Crystal, Space group, Theory, Result
Rh8Pd, I4/mmm, r2SCAN, Im ε_inter at ħω = 0.5 eV 165; Im ε_inter at ħω = 0.75 eV 92; Im ε_inter at ħω = 1 eV 68; Im ε_inter at ħω = 1.25 eV 56; Im ε_inter at ħω = 1.5 eV 46; Im ε_inter at ħω = 2 eV 28
YPtZn2Ga, Imm2, r2SCAN, Im ε_inter at ħω = 3 eV 13; Im ε_inter at ħω = 5 eV 6.9
B2Ge2Pt7, Cmmm, r2SCAN, Im ε_inter at ħω = 3 eV 15; Im ε_inter at ħω = 5 eV 8.7
Ba2BiInP, P21/m, r2SCAN+rVV10, Im ε_inter at ħω = 3 eV 11; Im ε_inter at ħω = 5 eV 6.4
Y7S8, Fm-3m, r2SCAN, Im ε_inter at ħω = 0.5 eV 13; Im ε_inter at ħω = 0.75 eV 8.3; Im ε_inter at ħω = 1 eV 5.0; Im ε_inter at ħω = 1.25 eV 2.4; Im ε_inter at ħω = 1.5 eV 1.3; Im ε_inter at ħω = 2 eV 1.0
GeNbS2, P63/mmc, r2SCAN, Im ε_inter at ħω = 3 eV 12; Im ε_inter at ħω = 5 eV 13
BCa2Rh6, Fm-3m, r2SCAN, Im ε_inter at ħω = 3 eV 7.9; Im ε_inter at ħω = 5 eV 7.3
Ca2RhAg, P4/mmm, r2SCAN, Im ε_inter at ħω = 3 eV 4.1; Im ε_inter at ħω = 5 eV 5.0
Ag2Pd2Zn, I4/mmm, r2SCAN, Im ε_inter at ħω = 0.5 eV 32; Im ε_inter at ħω = 0.75 eV 25; Im ε_inter at ħω = 1 eV 16; Im ε_inter at ħω = 1.25 eV 12; Im ε_inter at ħω = 1.5 eV 12; Im ε_inter at ħω = 2 eV 13
AuLa2Pd3Si4, P-4m2, r2SCAN, Im ε_inter at ħω = 0.5 eV 51; Im ε_inter at ħω = 0.75 eV 32; Im ε_inter at ħω = 1 eV 22; Im ε_inter at ħω = 1.25 eV 22; Im ε_inter at ħω = 1.5 eV 17; Im ε_inter at ħω = 2 eV 14
Ca3CuGe2In3, P-62m, r2SCAN, Im ε_inter at ħω = 3 eV 14; Im ε_inter at ħω = 5 eV 5.0
Al7Ni16Zr6, Fm-3m, r2SCAN, Im ε_inter at ħω = 3 eV 14; Im ε_inter at ħω = 5 eV 7.6
MgPd2Sn, P4/mmm, r2SCAN, Im ε_inter at ħω = 0.5 eV 19; Im ε_inter at ħω = 0.75 eV 11; Im ε_inter at ħω = 1 eV 13; Im ε_inter at ħω = 1.25 eV 12; Im ε_inter at ħω = 1.5 eV 13; Im ε_inter at ħω = 2 eV 6.1
CLa6O5, C2/m, r2SCAN, Im ε_inter at ħω = 0.5 eV 16; Im ε_inter at ħω = 0.75 eV 3.9; Im ε_inter at ħω = 1 eV 1.5; Im ε_inter at ħω = 1.25 eV 0.79; Im ε_inter at ħω = 1.5 eV 0.47; Im ε_inter at ħω = 2 eV 2.7
NbMn2Ga5, I4/mmm, r2SCAN, Im ε_inter at ħω = 0.5 eV 36; Im ε_inter at ħω = 0.75 eV 32; Im ε_inter at ħω = 1 eV 27; Im ε_inter at ħω = 1.25 eV 25; Im ε_inter at ħω = 1.5 eV 27; Im ε_inter at ħω = 2 eV 24
TaNb2Au, P4mm, r2SCAN, Im ε_inter at ħω = 3 eV 17; Im ε_inter at ħω = 5 eV 12